DFT results

compound	symmetry	functional	result
BiRbTe2	#194	PET-OMat-S (machine-learned potential)	stiffness matrix element C44 13.76 GPa
BaSrRu2O6	P4/mmm	SevenNet-0 (machine-learned potential)	stiffness matrix element C44 61.68 GPa; Poisson's ratio νH in the Hill approximation 0.337; longitudinal sound speed in the polycrystalline material 5.621 km/s; polycrystalline transverse sound velocity 2.788 km/s; ΘD (elastic) 396.0 K
Al3CuPt	#156	PET-OMat-S (machine-learned potential)	stiffness matrix element C44 58.30 GPa
magnesium germanium nitride	#160	DFT (PBE)	stiffness matrix element C44 53.16 GPa; Poisson's ratio νH in the Hill approximation 0.274; longitudinal sound speed in the polycrystalline material 7.233 km/s; polycrystalline transverse sound velocity 4.038 km/s; ΘD (elastic) 579.7 K